Calculated properties

Q: What does PBEsol give for GeScBiTe4 (space group I-4m2, no. 119) (under uniaxial strain of +1% in the [001] direction)?
A: The atomic volume is 30.9 A^3/atom.

Q: What does PBE give for spinel ZnIn2O4 (space group Fd-3m)?
A: The atomic volume is 13.3 A^3/atom.

Q: What does GFN1-xTB (tight binding) give for Pt2SSe3 (space group Pm, no. 6) (remark: doubtful: it relaxed to a cell whose proportions differ from the given one's by over 8%)?
A: The atomic volume is 19.2 A^3/atom.

Task: estimate the PBE+D3(BJ) result for AlBAs2 (space group Amm2, no. 38).
Answer: atomic volume 20.8 A^3/atom